{"compound": "cubic Tl2MgO4", "space_group": "Fd-3m, cubic", "method": "r2SCAN meta-GGA", "total magnetic moment per atom [μ_B/atom]": 0.00}
{"compound": "delta-gallium oxide", "method": "r2SCAN meta-GGA", "total magnetic moment per atom [μ_B/atom]": 0.00}
{"compound": "rhombohedral Mg4TeSe3", "space_group": "R3m, rhombohedral", "method": "r2SCAN+rVV10", "total magnetic moment per atom [μ_B/atom]": 0.00}
{"compound": "monoclinic LiMg2Cd2AlTe6", "space_group": "C2, monoclinic", "method": "HSE06+D3", "total magnetic moment per atom [μ_B/atom]": 0.00}
{"compound": "tetragonal CoGe2O6", "space_group": "P42/mnm, tetragonal", "method": "r2SCAN meta-GGA", "total magnetic moment per atom [μ_B/atom]": 0.00}
{"compound": "orthorhombic BaTi8NbGa26AlO5", "space_group": "Amm2, orthorhombic", "method": "r2SCAN meta-GGA", "total magnetic moment per atom [μ_B/atom]": 0.00}
{"compound": "monoclinic Li9Mo13O24", "space_group": "C2/m, monoclinic", "method": "r2SCAN+U", "total magnetic moment per atom [μ_B/atom]": 0.07}
{"compound": "orthorhombic Tl4S3", "space_group": "Pnma, orthorhombic", "method": "r2SCAN meta-GGA", "total magnetic moment per atom [μ_B/atom]": 0.00}